First-principles data

[HSE06 on r2SCAN geometries] underdense amorphous InGaZnO4 of density 5.24 g/cm³, O atom (bonded to 1 In, 1 Ga and 1 Zn; 3.07 Å from the defect) at an O vacancy (charge 0; the missing O was bonded to 2 Ga and 1 Zn; nearest metals Ga at 1.5 Å, Ga at 1.6 Å, Zn at 1.9 Å, Zn at 3.1 Å and Ga at 3.7 Å) (remark: such values missed their lab check; a learned potential made the glass): ¹⁷O C_Q = 4.99 MHz